Simulation summary

Formula	Case	Functional	Result
gaseous IrCl(NH2)⁻	triplet, anion of: amidochloroiridium	ωB97X-D3(BJ)	Ir-Cl distance 2.328 Å; Ir-N distance 1.943 Å; Cl-Ir-N angle 180 degrees
ligand redistribution IrF₆(g) + SiH₂Cl₂(g) → IrClF₅(g) + SiH₂ClF(g)	-	ωB97X-D3(BJ)	Ir-Cl distance (new bond in the first product) 2.19 Å; Ir-Cl Mayer bond order (new bond in the first product) 1.17; Hirshfeld charge on the Ir in the first product 0.78 e; Si-F distance (new bond in the second product) 1.59 Å; Si-F Mayer bond order (new bond in the second product) 1.11; Hirshfeld charge on the Si in the second product 0.44 e